Q: What does DFT (PBEsol) give for the band of the O-H stretch of weakly hydrogen-bonded OH bonded to Ga and W (one mode per cell) at the reacting site before the step O-WF5* + H2O → O-WF4(OH)* + HF (earlier: WF6 binds at O-H and loses F as HF) on amorphous InGaZnO4 surface carrying 6.9 × 10¹⁴ OH/cm² (1.2 nm² supercell) (remark: not checked against measurements; one small patch, and a learned potential made the glass)?
A: The I_IR per cell (E ⊥ surface) is 53 km/mol.

Q: What does r2SCAN with a full core hole give for an O atom (neighbours In at 2.09 Å (which has 5 O), In at 2.13 Å (4 O), In at 2.29 Å (6 O), In at 2.30 Å (6 O); 2.55 Å from the defect) at an O vacancy (charge +2; the missing O was bonded to 3 In; nearest metals In at 2.2 Å, In at 2.5 Å, Ga at 2.7 Å, Zn at 2.7 Å and Zn at 2.8 Å) in a-InGaZnO (In:Ga:Zn = 2:1:1) (1 eV line broadening, absolute energy scale set by the measured peak of ZnO) (remark: not checked against measurements; a learned potential made the glass; includes a lasting rearrangement of the glass)?
A: The O K-edge XAS peak cross-section (1st of 2 peaks) is 1.11 Mb and the O K-edge XAS peak cross-section (peak 2 of 2) is 0.74 Mb.

Task: estimate the rev-vdW-DF2 result for the reaction RhCl(CO)* → Rh(CO)* + Cl* on Rh(100) (remark: this method puts whole depositions too far uphill).
Answer: reaction energy for separately adsorbed reactants and products -0.02 eV

Task: estimate the r2SCAN ΔSCF on r2SCAN+rVV10 geometries result for an O atom (bonded to C, and to Cu of the surface; accepting an H bond from O) of intact adsorbed 2,2,6,6-tetramethyl-3,5-heptanedione (enol) on pristine copper (111) substrate (θ = 0.67 nm⁻²) (remark: not checked against measurements).
Answer: core-level O 1s binding-energy shift (relative to O bonded to C in gaseous Hthd, after adding the adsorbate-free surface's work function) -0.76 eV, initial-state part of the O 1s shift (relative to O bonded to C in gaseous Hthd, after adding the adsorbate-free surface's work function) 1.49 eV and final-state (screening) part of the O 1s shift (relative to O bonded to C in gaseous Hthd, after adding the adsorbate-free surface's work function) -2.25 eV

Q: What does hybrid DFT (HSE06) give for the complex formed by Si incorporated on the Hf sublattice and Ti incorporated on the Hf sublattice in ferroelectric orthorhombic hafnium(IV) oxide (charge -3, spin 3/2, about C1 symmetry, nucleus: Ti with 7 O at 2.19 to 2.40 Å, part of the defect and with the most spin) (remark: a state with opposed spins is lower; the ground state is unsure; the electron may be partly the host's own)?
A: The Voronoi spin population of the atom is 1.675 electrons, the local s-channel spin population (PAW-sphere projection) is 0.008 electrons, the PAW-sphere p spin population of the atom is 0.011 electrons and the N_d↑ − N_d↓ in the atom's PAW sphere is 1.573 electrons.

Q: What does r2SCAN+rVV10 give for the etch step *Ga + *OH + HF(g) + NH3(g) → *Ga-F + H2O(g) + NH3(g) (HF turning OH into H2O, with NH3 as the proton's relay) on GaN(10-10), with one OH on each top Ga and one H on each top N (0.99 nm² cell) (remark: not checked against measurements)?
A: The pre-reaction coadsorption energy of the two molecules (negative values indicate binding) is -1.46 eV, the reaction energy from separated reactants to separated products is -0.25 eV, the reaction energy from separated reactants to separated products at the most favorable site found is -0.25 eV, the reaction energy from separated reactants to adsorbed products is -1.50 eV and the energy change on desorption of both gaseous product molecules is 1.26 eV.

Q: What does rev-vdW-DF2 give for an ordered monolayer of the thiol C6H6S (R-SH → RS* + ½ H2, R = phenyl) on pristine (0001) facet of Ti (molecules packed at 3.85 per nm², 2 to a cell) (remark: not checked against measurements; r2SCAN+rVV10's magnetism here may be an artefact)?
A: The substrate work function before coating is 4.58 eV.

Task: estimate the r2SCAN+rVV10//rev-vdW-DF2 result for Al(CH3CH(CH2)CH3)3Cl* → Al(CH3CH(CH2)CH3)3* + Cl* on the Al/Ru-terminated RuAl(110) surface (remark: this method puts whole depositions too far uphill; the slab's lower magnetic state isn't used).
Answer: reaction energy for separately adsorbed reactants and products -1.08 eV

Task: estimate the PBE0-D3(BJ)/SMD//B3LYP-D4 result for HF2⁻ cleavage of Si-C in SiF3-C6H5(aq), a cluster model of a low-κ film as made or after plasma (3 additional explicit H₂O, etchant at 1 mol L⁻¹, associative reaction path) (remark: this method missed its lab check).
Answer: reactant-complex free energy at 25 °C, referenced to the free reactants 29.8 kJ mol⁻¹, Gibbs free energy of the first intermediate (adduct) relative to the separated reactants at 25 °C -5.7 kJ mol⁻¹, ΔG‡ of TS2 (Si–F bond making with H transfer, 25 °C) measured from the separated reactants 25.2 kJ mol⁻¹, relative Gibbs energy of the adduct INT2 (25 °C, separated reactants as zero) 13.9 kJ mol⁻¹, TS3 Gibbs energy relative to the separated reactants at 25 °C (Si-C breaks, H transfers) 82.4 kJ mol⁻¹ and free energy of the product complex with respect to the isolated reactants at 25 °C -98.9 kJ mol⁻¹

Task: estimate the r2SCAN+rVV10 result for a wurtzite-phase Al0.67Sc0.33N(0001) layer between two molybdenum (110) contacts held at the same potential (8 cation planes thick, ordered alloy with zigzag chains of the rarer cation, bcc Mo strained to fit the film, abrupt single-domain model, with 1/3 N added for each outermost cation at its top interface, polarized toward the top interface, at the interface that the polarization points away from) (remark: not checked against measurements).
Answer: number of contacts from film Sc to electrode Mo, normalized by interface area 15.7 per nm², minimum distance between Sc in the film and Mo in the electrode 2.75 Å and average Sc(film)–Mo(electrode) bond length 3.28 Å

Task: estimate the r2SCAN+rVV10 result for w-Zn0.67Mg0.33O with 12.5% In and 6.25% compensating vacancies on the cation sublattice (fully relaxed, single Zn23Mg16In6O48 SQS).
Answer: Q_Bader(Zn), mean 1.28 e, Q_Bader(Mg), mean 1.74 e, Q_Bader(In), mean 1.86 e and Q_Bader(O), mean -1.43 e

Q: What does DFT (r2SCAN) give for an Ag atom inserted into amorphous La2O3 (charge state -1, ground-state site in each structural model, averaged over models) (remark: a learned potential made the glass)?
A: The q_Bader(Ag) is -0.57 e and the total magnetic moment is 0.0 Bohr magnetons.

Q: What does PBEsol ΔSCF on HSE06 geometries give for an Al atom (bonded to 4 N at 1.89 to 1.92 Å; 3.7 Å from the defect's centre; 4.1 Å into the Al0.25Ga0.75N from the interface at the N face (000-1) of Al0.25Ga0.75N) at interstitial H (charge +1; 5.4 Å into the Al0.25Ga0.75N from the interface at the N face (000-1) of Al0.25Ga0.75N) in a stack of Al2O3/Al0.25Ga0.75N(0001) (remark: atoms' shifts narrowly missed their lab check; one small model of the interface; the glass has partly ordered; the frozen core made Al's shifts 12% off in test molecules)?
A: The Al 2p core-level shift (CLS) referenced to the same atom in the defect-free cell is 0.38 eV, the Al 2p core-level shift in the initial-state approximation, with respect to the same atom in the absence of the defect is 0.38 eV and the ΔE_B^final(Al 2p), screening term only, vs. the same atom without the defect is 0.00 eV.

Task: estimate the HSE06 ΔSCF on r2SCAN geometries result for an In atom (with a share of the trapped electrons; neighbours O at 2.12, 2.15 and 2.20 Å; nearest metal Zn at 2.60 Å; 1.27 Å from the defect) at an O vacancy (charge 0; the missing O was bonded to 1 In and 2 Zn; nearest metals In at 1.3 Å, Zn at 1.7 Å, Zn at 2.7 Å, Zn at 2.8 Å and Zn at 3.2 Å) in amorphous In-Ga-Zn oxide (In:Ga:Zn = 5:1:6) (remark: not checked against measurements; a learned potential made the glass; includes a lasting rearrangement of the glass).
Answer: In 3d chemical shift in binding energy, referenced to the average of all In sites in the defect-free film -0.11 eV

Q: What does ωB97X-D3(BJ) give for the gas-phase protolysis Co(EtCp)2 + HCl → Co(EtCp)Cl + EtCpH (EtCpH: 1-ethylcyclopentadiene)?
A: The 298 K reaction entropy at 1 bar is 83.6 J/(mol K) and the ΔZPVE from reactants to products is 7.7 kJ mol⁻¹.

Task: estimate the DFT-LDA result for polar Pca2₁ ZrO2 with anion-site N at 3.12% and charge-compensating O vacancies at 1.56% of the O sites ((001) film, biaxial strain of -2%, Zr32O61N2 cell, uniform switching in which the structure passes through the tetragonal phase) (remark: the same calculation in r2SCAN+rVV10 missed its lab check; real films switch at far lower fields).
Answer: intrinsic coercive field from the maximum slope of the switching path, forward 9.3 MV/cm and intrinsic coercive field from the maximum slope of the switching path, backward 9.3 MV/cm